{"formula": "non-polar orthorhombic (Pbcn) HfO2 with Se on 1.56% of the anion sites", "case": "σ = 0, Hf32O63Se supercell", "xc": "r2SCAN+rVV10", "volume per cation site [Å³]": 36.81}
{"formula": "polar orthorhombic (Pca21) ZrO2 with Sr on 6.25% of the cation sites and compensating vacancies on 3.12% of the O sites", "case": "(111) film at 0% biaxial strain, one quasi-random Zr30Sr2O62 cell, lowest unconstrained path found for polarization reversal in 32 formula units", "xc": "r2SCAN+rVV10", "transition-state cell volume normalized per cation site [Å³]": 34.24, "calculated electronic band gap (at the transition state) [eV]": 4.05}
{"formula": "ZrO2 + 12.5 at.% Ti (cation basis), orthorhombic Pbca, antipolar", "case": "εxx = εyy = 0% referred to the polar phase's (001) plane, this phase's own lowest-energy orientation, one SQS realization, Zr28Ti4O64", "xc": "r2SCAN+rVV10", "volume per cation site [Å³]": 32.88, "mean in-plane stress (tensile positive) [GPa]": 0.2}
{"formula": "polar orthorhombic (Pca21) Hf0.5Zr0.5O2 with Ba on 3.12% of the cation sites and compensating vacancies on 1.56% of the O sites", "case": "(001) film at +2% biaxial strain, one quasi-random Zr16Hf15BaO63 cell, uniform polarization reversal with oxygen crossing the cation planes, through Pbcm", "xc": "r2SCAN+rVV10", "transition-state cell volume normalized per cation site [Å³]": 33.73, "calculated electronic band gap (at the transition state) [eV]": 3.60}
{"formula": "Ba,W co-doped antipolar orthorhombic Pbca Hf0.5Zr0.5O2 with 6.25% Ba and 6.25% W on the cation sites", "case": "fully relaxed, single Hf14Zr14Ba2W2O64 SQS", "xc": "r2SCAN+rVV10", "volume per cation site [Å³]": 34.10}
{"formula": "layered hexagonal (held flat) AlN with B on 4.17% of the cation sites and Y on 4.17% of the cation sites", "case": "stress-free, one quasi-random Al44B2Y2N48 cell", "xc": "r2SCAN+rVV10", "volume per cation site [Å³]": 19.81, "c/a": 1.295}
{"formula": "Lu:HfO2 in the non-polar Pbcn phase, with Lu on 6.25% of cation sites and compensating V_O on 1.56% of O sites", "case": "εxx = εyy = -2% referred to the polar phase's (001) plane, this phase's own lowest-energy orientation, one SQS realization, Hf30Lu2O63", "xc": "r2SCAN+rVV10", "volume per cation site [Å³]": 35.81, "mean in-plane stress (tensile positive) [GPa]": -3.3}
{"formula": "wurtzite-type GaN with magnesium substituted on 16.7% and tin on 16.7% of the cation sites", "case": "no applied stress, one quasirandom Ga32Mg8Sn8N48 supercell, lowest-energy route found for polarity inversion of 48 f.u., path unconstrained", "xc": "r2SCAN+rVV10", "transition-state cell volume normalized per cation site [Å³]": 24.73, "lattice parameter ratio c/a of the transition-state structure": 1.627, "calculated electronic band gap (at the transition state) [eV]": 1.07}